DFT results

formula  space group  system  theory  result
trimanganese silicide  Fm-3m, cubic  -3.6% uniaxial strain along [001], other dimensions held  PBEsol+DMFT  largest long-lived d-shell local moment in the paramagnetic state 2.018 μB; largest instantaneous d-shell magnetic moment 2.566 μB
Ga3BSb4  P-4m2  -  PBEsol  mean atomic volume 25.6 Å³ per atom
α-tin(II) oxide  P4/nmm, tetragonal  -1% uniaxial strain along [110]  v2-sregTM  density of states within about 0.2 eV of the Fermi energy 0.046 states/eV per atom
Ta2CrRh9  P-3m1, trigonal  -  PBEsol  transverse acoustic velocity v_T in polycrystalline form 3.545 km/s; Debye characteristic temperature from elastic data 487.7 K
TiMoGe  I4/mmm, tetragonal  -  r²SCAN  crystallographic density D_x 7.468 g/cm3; average distance from each atom to its closest neighbor 2.619 angstrom; a-axis lattice constant 3.738 angstrom; c-axis length 13.78 angstrom; average Mo-site bond length (8 nearest neighbors) 2.679 angstrom
CaSiF6  Fm-3m  -  PBEsol  G_Hill 28.44 GPa; isotropic Young's modulus in the Voigt–Reuss–Hill (VRH) scheme 75.00 GPa; elastic stiffness constant C11 176.8 GPa; elastic stiffness constant C12 14.84 GPa; elastic stiffness constant C44 11.54 GPa
Sr2ScBiO6  R-3, rhombohedral  on the lattice of Ba2ScBiO6  MACE-MPA-0+D3(BJ) (machine-learned potential)  lowest Γ-point phonon frequency excluding acoustic modes (imaginary reported as negative) -40.11 cm^-1
GaAlNP  Pmc2_1, orthorhombic  at 3 GPa  BLYP+D3(BJ)  theoretical direct gap E_g,dir 0.486 eV